[DFT (PBE)] clinopyroxene MgGeO3: formation energy per atom = -2.15 eV/atom [lab value: MgGeO3 (phase not stated): formation enthalpy -1208.3 kJ/mol (298 K)]
[DFT (PBE)] CoMoTa2 in Fm-3m, No. 225, (110) facet, d_slab = 6.7 Å: magnetic moment per atom = 0.07 μB/atom
[PBE+D3(BJ)] SbNbS4 in P2/m, No. 10, 2D sheet, number of layers: 1: vacuum work function = 5.59 eV
[r2SCAN meta-GGA] Ca2H2ClBr in P4mm, No. 99, S replacing Cl, 1/4 substitution: net spin magnetic moment per cell = 1 μB, highest spin moment of any atom = 0.387 μB
[DFT (PBE)] Ga3AsSb2 in P3m1, No. 156, Te replacing Sb (site 1 of 2), 1/8 substitution: substitutional energy = 0.07 eV
[r2SCAN meta-GGA] Al2InSb3 in P1, No. 1, Zn replacing Al (site 4 of 4), 1/8 substitution: unit-cell parameter a = 4.415 Å, lattice parameter b = 7.722 Å, unit-cell edge length c = 11.80 Å, avg. dopant–NN distance (4 neighbors) = 2.652 Å, change in cell volume per atom = -0.519 %
[SCAN] rock-salt TiC, (001) facet, d_slab = 12.9 Å (remark: doubtful: it includes the strain energy of another functional's geometry): E_surf = 1.78 J m-2 [lab value: TiC (Fm-3m): mean surface energy 1.19 J/m² (face)]
[PBE+D3(BJ)] PtHfSe2Te2 in Pm, No. 6, 2D sheet, number of layers: 1: formation energy per atom = -0.52 eV/atom